| Compound | Symmetry | Functional | Remark | Result |
|---|---|---|---|---|
| Pb2MgSnTe4 | R-3m | GGA-PBEsol | - | harmonic average of the effective mass of holes over crystal directions 0.120 m_e; isotropic shear modulus μ (Hill approximation) 24.97 GPa; modulus of elasticity (Hill average) 63.56 GPa; elastic tensor component C11 77.05 GPa; elastic tensor component C12 26.60 GPa |
| InGaAl2Sb4 | P-42m | GGA-PBEsol | - | harmonic average of the effective mass of holes over crystal directions 0.090 m_e; isotropic shear modulus μ (Hill approximation) 27.10 GPa; modulus of elasticity (Hill average) 69.02 GPa; elastic tensor component C11 76.34 GPa; elastic tensor component C12 38.49 GPa |
| Sr2LaFeO6 (strontium lanthanum iron oxide) | Fm-3m, cubic | HSEsol | not the ground state; doubtful | harmonic average of the effective mass of holes over crystal directions 1.764 m_e |
| Au3TaSe4 (gold tantalum selenide) | P-43m, cubic | TASK | - | harmonic average of the effective mass of holes over crystal directions 0.472 m_e |